According to LAK on r2SCAN geometries, an H on metal at an O vacancy holding two H (charge +2) in amorphous In-Ga-Zn oxide (In:Ga:Zn = 3:2:1) (remark: such values missed their lab check, which had only other elements; a learned potential made the glass) has a size of the quadrupole coupling C_Q of ²H (mean over 8 sites) of 0.066 MHz, a size of the quadrupole coupling C_Q of ²H (lowest of 8 sites) of 0.021 MHz, a size of the quadrupole coupling C_Q of ²H (highest of 8 sites) of 0.094 MHz and a scatter (1σ) of the size of the quadrupole coupling C_Q of ²H (over 8 sites) of 0.021 MHz.

At the LAK on r2SCAN geometries level, a hydroxyl's H at interstitial H (charge +1) in amorphous indium-zinc oxide (2:1 In:Zn) (remark: such values missed their lab check, which had only other elements; a learned potential made the glass; some sites aren't minima in HSE06; some sites include a lasting rearrangement of the glass) shows a size of the quadrupole coupling C_Q of ²H (mean over the 10 sites where its O is bonded to 3 In) of 0.239 MHz, a size of the quadrupole coupling C_Q of ²H (mean over the 3 sites where its O is bonded to 1 In and 1 Zn) of 0.266 MHz and a size of the quadrupole coupling C_Q of ²H (mean over the 4 sites where its O is bonded to 1 In and 2 Zn) of 0.243 MHz.